| crystal | system | method | P-Al bond length of the newly formed bond in the product [Å] | H-As bond length of the newly formed bond in the product [Å] |
|---|---|---|---|---|
| clean AlAs (110) facet | reaction PH3(g) → PH2* + H* (dissociative adsorption; PH2 goes to the Al atom and H to the As atom) at two bonded surface atoms (bare Al and bare As), in-plane supercell area 1.36 nm² | r2SCAN+rVV10 | 2.34 | 1.51 |